Simulation summary

Al(C5H5)(N(CH$_{3}$)$_{2}$)2* decomposition to Al(N(CH$_{3}$)$_{2}$)2* and C5H5* on the Al/Ru-terminated RuAl(110) slab
functional: harmonic transition-state theory on optB88-vdW//rev-vdW-DF2
remark: the same calculation in rev-vdW-DF2 missed its lab check on barriers
300 °C reverse rate constant per site at unit coverages, log10(k/s⁻¹): 8.0
reactive sticking coefficient at 300 °C (log10): 0.0

extra oxygen atom in an interstitial position near the boundary between SiO$_{2}$ (amorphous) and MoS$_{2}$ (monolayer), in a-SiO$_{2}$, 7.8 Å from interface 2, nearest neighbours 1 O + 1 Si (q = 0) and 2 Si (q = -2)
functional: r²SCAN+rVV10
remark: one site in one model; the same calculation in HSE06 missed its lab check
(0/-2) charge transition level above the VBM of monolayer MoS$_{2}$: 0.70 eV

hafnon (hafnium orthosilicate), Bi$_\text{Si}$ defect
functional: r²SCAN with HSE06 band edges + a polaron self-interaction correction
remark: spin-orbit coupling matters here, and is left out; may be too deep; a charge may not be stable; the host's gap may be too narrow; this method missed its lab check
ε(0/-) − E$_{v}$: 3.01 eV
E$_{c}$ − ε(0/-): 4.23 eV

the reaction MoCl4* → MoCl3* + Cl* on Si-terminated tetragonal MoSi2(112) precovered with 5.6 I per nm², 1.24 nm² cell
functional: optB88-vdW//rev-vdW-DF2
remark: the same calculation in rev-vdW-DF2 missed its lab check on clean surfaces' barriers; the barrier may be too high, as the path starts above the reactants' lowest state; the saddle has no imaginary mode on a rigid slab; the surface itself rearranges; the layer rearranges into a higher form than its reference, and a lower one may exist; the search may have missed a lower arrangement of the layer
apparent activation energy relative to the gas-phase reactant: 0.22 eV
transition-state destabilization relative to the clean surface, both energies referenced to the gas (positive = less stable): 2.87 eV

Te_Se/V_Se complex (vacancy on the opposite side of the layer) in free-standing monolayer 2H-WSe$_{2}$
functional: HSE06
remark: such values missed their lab check
ε(0/-) − E$_{v}$: 1.70 eV
E$_{c}$ − ε(0/-): 0.38 eV
charge-state transition energy E(0/-1) on the absolute vacuum scale: -3.77 eV

diffusion of Cr along the (10$\bar{1}$2)[1$\bar{2}$10] symmetric tilt GB in hcp Ru
functional: r2SCAN
remark: this method missed its lab check; may depend on the cell's width
change in diffusion activation energy from bulk to boundary (direction of lowest activation energy): -1.31 eV
Q$_{gb}$,min − Q$_{bulk}$ + E$_{seg}$: -1.72 eV

a-InGaO (In:Ga = 1:2), In atom (with a share of the trapped electrons; neighbours O at 2.11, 2.22, 2.31 and 2.45 Å; nearest metal Ga at 2.69 Å; 3.39 Å from the defect) at interstitial H (charge -1; as a hydroxyl; nearest metals Ga at 2.4 Å, Ga at 2.5 Å, Ga at 2.7 Å, Ga at 2.8 Å and In at 3.2 Å)
functional: LAK on r²SCAN geometries
remark: such values missed their lab check, which had only other elements; a learned potential made the glass; it may ionize in a larger cell; metals trap two of the electrons, and in HSE06 such forms are almost never as stable as charge +1
quadrupole coupling constant C_Q of ¹¹⁵In: -437 MHz
quadrupolar asymmetry parameter η$_{Q}$: 0.15

ordered In$_{0.25}$Al$_{0.75}$As (P$\bar{4}$3m, cubic), B$_\text{In}$ defect, ordered phase of the alloy
functional: DD-RSH-CAM
single stable charge state of the dopant: 0.00 e

Al$_{2}$O$_{3}$ on (001)-oriented Si, O vacancy (charge +2; 2.8 Å into the amorphous Al2O3 from the interface; nearest its centre are Al at 2.1 Å, O at 2.1 Å and O at 2.3 Å) in a stack
functional: PBEsol on HSE06 geometries
remark: atoms' shifts narrowly missed their lab check; one small model of the interface; includes a wider rearrangement of the stack
defect-induced O 1s BE shift in the initial-state approximation (one atom, 3.0 Å from the defect center): 0.72 eV
defect-induced O 1s core-level binding energy shift (initial-state approximation, single atom at 3.1 Å from the defect centre, 3rd highest in value of 3 groups there): 0.33 eV
initial-state O 1s core-level shift (CLS) in binding energy due to the defect for a single atom at 3.1 Å from its centre (2nd highest in value of 3 inequivalent sites there): 0.60 eV
initial-state O 1s BE shift due to the defect for the atom with the highest of 3 distinct values 3.1 Å from its center: 0.69 eV
defect-induced Al 2p BE shift in the initial-state approximation (one atom, 3.1 Å from the defect center): 0.82 eV
defect-induced Al 2p BE shift in the initial-state approximation (one atom, 3.2 Å from the defect center): 0.84 eV

the aqueous cleavage of the Si-O bond of Si(OH)2-O in the ring Si(OH)2O(SiH2O) (a cluster model of strained SiO2) by two HF, 3 further explicit waters, etchant at 1 mol/L, its parts already together, associative path
functional: DLPNO-CCSD(T)/CBS//B3LYP-D4 plus ωB97M-V/SMD solvation
remark: this method missed its lab check; in ωB97M-V/SMD it lies below a neighboring minimum, so is no barrier from that side
ΔG$_{TS2}$ (Si-O breaking + 3 H transfers, T = 25 °C, relative to the free reactants): -6.2 kJ mol⁻¹

Mn substituting for Al at the Σ3 (112)[1-10] symmetric tilt grain boundary in L12 Al3Sc, 0.61 solute atoms per nm²
functional: PBEsol + Landauer transport
remark: the same calculation in r2SCAN missed its lab check on pure metals' clean boundaries; what a magnetic solute adds depends strongly on the functional; may not be converged
ΔRA relative to the clean boundary: 0.080 fΩ m²
area-specific resistance: 1.82 fΩ m²
mean electron reflection probability: 50.6 %
areal Landauer conductance: 0.2787 ×10¹⁵ S/m²

fluorinated bixbyite In2O3(111), with 3.4 F per nm², ligand transfer F* + SiBr4 → Br* + SiFBr3, which hands Br to a top In atom (originally bonded to 3 O and 3 F), 1.78 nm² cell
functional: RPBE//r²SCAN+rVV10
remark: not checked against measurements
overall reaction energy, separated reactants to separated products: -0.77 eV
reaction energy from the separated reactants to the adsorbed products, before desorption: -0.38 eV
E$_{des}$(product): -0.39 eV

alpha-aluminum oxide, C$_\text{i}$ defect, minimum-energy configuration at every charge state
functional: DD-r²SCAN
remark: not checked against measurements
defect relaxation volume for q = 0: 11.5 Å^3
slope of the defect formation energy versus biaxial strain in the (001) plane (tensile positive) for charge state 0: -370 meV/%
rate of change of the formation energy with uniaxial-stress tensile strain along [100], q = 0, lowest value over orientations: -175 meV/%
dE_f/dε for uniaxial stress ∥ [100] (ε > 0 in tension, q = 0, max. over orientations): -57 meV/%

a 3-atom Sb cluster on β-Si3N4(10-10) with 4.5 NH2 and 4.5 NH per nm², unreacted with the surface
functional: r²SCAN+rVV10
remark: this method missed its lab check
E(heaped or upright) − E(flat-lying): -0.08 eV

single interstitial Be atom in a-Ru$_{50}$Ti$_{50}$, optimized from starting points in the largest free-volume pockets, avg. over sites
functional: r2SCAN
remark: a learned potential made the glass
atomic magnetic moment of Be at a local energy minimum: 0 Bohr magnetons
nearest-neighbor distance of Be in the relaxed structure: 2.23 Å

the gas-phase ion-pair formation e⁻ + Cu(dmae)2 → Cu(dmae)⁻ + dmae⁺ (rearranged) + e⁻, dmae: 2-dimethylaminoethoxo
functional: r²SCAN-D4//ωB97X-D3(BJ)
remark: not checked against measurements
thermochemical reaction threshold ΔE(0 K): 8.19 eV

a-InZnO (In:Zn = 2:1), H atom (of a hydroxyl; nearest O at 0.987 and 1.71 Å; its O has Zn at 1.99 Å (which has 4 O), In at 2.15 Å (5 O), Zn at 2.32 Å (5 O)) at interstitial H (charge +1; as a hydroxyl; nearest metals Zn at 2.3 Å, Zn at 2.4 Å, In at 2.7 Å, Zn at 2.9 Å and In at 2.9 Å)
functional: HSE06 on r²SCAN geometries
remark: such values missed their lab check, which had only other elements; a learned potential made the glass
quadrupolar coupling C_Q(²H): 0.227 MHz
quadrupolar asymmetry parameter η$_{Q}$: 0.04

SiH$_{2}$IN(CH$_{3}$)$_{2}$ + HI → SiHI$_{2}$N(CH$_{3}$)$_{2}$ + H$_{2}$ (gas-phase protonolysis)
functional: transition-state theory with Eckart tunneling on CCSD(T)//ωB97X-D3(BJ)
remark: the same calculation in ωB97M-V missed its lab check on rates; its basis overbinds saddles with such heavy atoms, so the barrier is probably too low
log10(k$_{∞}$/cm³ molecule⁻¹ s⁻¹) at 100 °C: -32.4
log10(k$_{∞}$/cm³ molecule⁻¹ s⁻¹) at 200 °C: -28.3
log10(k$_{∞}$/cm³ molecule⁻¹ s⁻¹) at 300 °C: -25.6
log10(k$_{∞}$/cm³ molecule⁻¹ s⁻¹) at 400 °C: -23.6

monoclinic hafnia (P2$_{1}$/c, monoclinic), H$_\text{i}$-Sc$_\text{Hf}$ associate, charge 0, atom: Hf with 7 O at 2.04 to 2.24 Å, 2.7 Å from the defect
functional: HSE06 ΔSCF on r²SCAN geometries
remark: such values missed their lab check, which had only other elements; the frozen core may make Hf's shifts 10 to 20% too large
Hf 4f binding energy shift with respect to the pristine bulk: 0.25 eV

adsorbate-free (100) surface of Si$_{0.5}$Ge$_{0.5}$ with p(2×2)-ordered tilted dimers, surface Ge atom (bonded to 3 Si, and to Al of the adsorbate; 0.4 Å below the adsorbate-free surface's top heavy atom) beside intact adsorbed AlCl3, at a coverage of 0.82/nm²
functional: r²SCAN ΔSCF on r²SCAN+rVV10 geometries
remark: its lab check passed, but had no case like this; one random arrangement of the alloy; a 3p hole stands in for the 3d one
binding energy E$_{b}$ of the germanium 3d5/2 level with respect to the vacuum level of the surface without adsorbates (calibrated to one measured line): 33.82 eV
Ge 3d5/2 BE shift from the substrate signal: -0.10 eV
Ge 3d5/2 BE shift from the substrate line (initial-state part only): -0.16 eV
final-state contribution to the Ge 3d5/2 core-level shift relative to the substrate peak: 0.06 eV

Si$_{3}$H$_{8}$/CoSi$_{2}$(111) (Si-terminated) with 4.0 Cp/nm² preadsorbed, periodic surface cell of 1.49 square nanometres
functional: RPBE//rev-vdW-DF2
remark: the same calculation in rev-vdW-DF2 missed its lab check on clean surfaces; the layer has a lower arrangement that the search missed
surface binding energy of the adsorbate, E$_{b}$ (negative if bound): 0.29 eV

a layer of atomic O on the Si-terminated IrSi(011) surface, axes b < a < c, 10.2 O atoms/nm²
functional: RPBE on rescaled rev-vdW-DF2 geometries
remark: the same calculation in rev-vdW-DF2 missed its lab check on pure metals; the layer reconstructs the surface, and other reconstructions may be lower
layer adsorption energy per O atom, referenced to H$_{2}$O(g) minus H$_{2}$(g), exothermic negative: -0.23 eV

Sc substituting for Hf in free-standing monolayer 1T-HfS$_{2}$
functional: rev-vdW-DF2
remark: depends on the cell's size; a lower bound, as the guest's own compounds aren't counted; not checked against measurements
E$_{form}$ (neutral, Hf-rich, hcp Sc reservoir): 0.45 eV
E$_{form}$ (neutral, S-rich, hcp Sc reservoir): -4.26 eV

Ru$_{2}$Al$_{3}$ (I4/mmm, tetragonal), Ta$_\text{Ru}$ defect
functional: r2SCAN
remark: not checked against measurements
solution energy of Ta relative to bulk Ta and bulk Ru: 1.83 eV